Compound & Space group & Functional & Remark & Energy of mixing from HfSHBr and HfTeHBr in the R3m structure [meV/atom] \\
\hline
Hf$_4$TeS$_3$H$_4$Br$_4$ & No. 160 & r²SCAN+rVV10 & doubtful: it includes the strain energy of another functional's geometry & 4.501 \\
Hf$_2$TeSH$_2$Br$_2$ & No. 6 & rev-vdW-DF2 & - & 4.649 \\